[DFT (PBEsol)] iron chlorine boracite (Fe3B7O13Cl) (R3c, No. 161), neutral B-site vacancy (VB) (site 2 of 3), supercell of 48 atoms: net μ_spin per cell = 27 μB, maximum local spin moment = 3.546 μB
[DFT (PBEsol)] CoAl5 (P3m1), neutral Al vacancy (site 2 of 10), 48-atom cell: D(E) averaged from about 0.4 eV below to about 0.4 eV above E_F = 0.516 states/eV per atom, DOS spin polarization near E_F = -13.67 %, net μ_spin per cell = 4.609 μB, maximum local spin moment = 0.752 μB